Compound; System; Theory; Carbon-13 contact hyperfine coupling [MHz]; Dipolar ¹³C hyperfine coupling constant T (A∥ = a_iso + 2T) [MHz]; Voronoi atomic spin population ρ [electrons]; Local s-channel spin population (PAW-sphere projection) [electrons]; p-orbital spin population in the atom's PAW sphere [electrons]
4H-SiC; N dopant on a C site adjacent to a Cl dopant on a C site, 4H polytype, charge -1, spin 1/2, on the hexagonal site of C and the hexagonal site of C, about C1 symmetry, nucleus: C with 4 Si at 1.84 to 1.90 Å, 1.84 Å from the atom with the most spin; hybrid DFT (HSE06); 28.9; 1.92; 0.032; 0.004; 0.004